Simulation summary

| Crystal | Symmetry | System | Functional | Remark | Result |
|---|---|---|---|---|---|
| Mg4ZnO5 | R-3m | -1.6% biaxial strain parallel to (0001) | DFT-r2SCAN | - | average lattice thermal conductivity at 300 K 18.06 W/m·K; in-plane (⊥ c) lattice thermal conductivity at 300 K 23.10 W/m·K; κL,c(300 K) 7.985 W/m·K; mean phonon thermal conductivity κph at 300 K, excluding phonon-isotope scattering 19.39 W/m·K |
| Al2AsSb | I-42d | - | PET-MAD-S 1.6 (machine-learned potential) | - | volume 26.1 Å³/atom |
| SrIr2O6 | P-31m | - | rSCAN | - | magnetization M 0.23 Bohr magnetons per atom |
| Cs3KI4 | Cmmm | - | DFT-HSE06 | - | hole effective mass (harmonic mean over directions) 1.252 m_0; G_Hill 4.50 GPa; VRH Young's modulus 11.58 GPa; Γ-point frequency of the computational cell's topmost phonon branch 84.48 1/cm; Voigt-Reuss-Hill Poisson ratio ν_VRH 0.288; longitudinal sound speed in the polycrystalline material 2.081 km s⁻¹ |
| Fr2TlIn3Cl6 | Amm2 | - | DFT-PBEsol | doubtful: the cells may differ in a second way, such as a distortion that only some of them made, so their differences needn't come from the stated change | volume 35.8 Å³/atom |
| In4Te3N | Pm-3m | - | PET-OMAD-S (machine-learned potential) | - | G_Hill 22.83 GPa; VRH Young's modulus 59.68 GPa; Γ-point frequency of the computational cell's topmost phonon branch 159.5 1/cm; Voigt-Reuss-Hill Poisson ratio ν_VRH 0.307; longitudinal sound speed in the polycrystalline material 3.454 km s⁻¹; vt (polycrystal) 1.822 km s⁻¹ |
| Ir4Pt2NiRhAl4 | I4mm | - | PET-OMat-S (machine-learned potential) | - | volume 14.0 Å³/atom |
| NaCuC2 | P4/mmm | - | DFT-PBEsol | - | G_Hill 22.89 GPa; VRH Young's modulus 58.93 GPa; elastic stiffness c11 42.74 GPa; elastic stiffness c12 14.53 GPa; elastic stiffness c13 3.27 GPa |